[r2SCAN] cubic Mg4As2O in Fd-3m, cubic (remark: the magnetic order is undecided): largest atomic moment = 0.12 μB, magnetisation = 0.04 T, size of the spin polarisation at Fermi level = 42 %, lead of parallel spins over the best other order = 1 meV per magnetic atom
[Boltzmann equation in the hybrid HSE06] monoclinic LaCu2O4 in C2/c, monoclinic: share of the lattice thermal conductivity that is tunnelling between modes at 300 K by the Boltzmann equation in HSE06 = 2.53 %, mean width of the phonons, as a share of their frequency, at 300 K by the Boltzmann equation in HSE06 = 1.25 %
[r2SCAN] tetragonal Sc7Ni2Ga in P4_2/nmc, tetragonal: lowest plasma frequency of any direction = 0.61 eV, highest plasma frequency of any direction = 0.92 eV, Fermi velocity = 0.83 10⁵ m/s, resistivity times mean free path = 65.5 10⁻¹⁶ Ω m², resistivity times mean free path, along the best axis = 56.0 10⁻¹⁶ Ω m², resistivity times mean free path, along the worst axis = 98.7 10⁻¹⁶ Ω m²
[r2SCAN] trigonal Mg3Ti3O2N4 in P-3m1, trigonal: net moment = 0.0 μB/atom